Computed values

Calculations on an O atom (bonded to 2 In, 1 Ga and 1 Zn; 2.74 Å from the defect) at an O vacancy holding two H (charge 0; as two H on metals; the missing O was bonded to 2 In, 1 Ga and 1 Zn; nearest metals In at 2.0 Å, Ga at 2.3 Å, In at 2.5 Å, Zn at 2.5 Å and Zn at 3.4 Å) in low-density amorphous InGaZnO4 (4.75 g/cm³) with LAK on r2SCAN geometries (remark: such values missed their lab check; a learned potential made the glass) yield a C_Q(¹⁷O) of 2.44 MHz.